Formula & Symmetry & Method & m$_{e}$* [mₑ] \\
\hline
SrAu$_{2}$O$_{2}$ & I4$_{1}$/amd & r2SCAN+D4 & 0.15 \\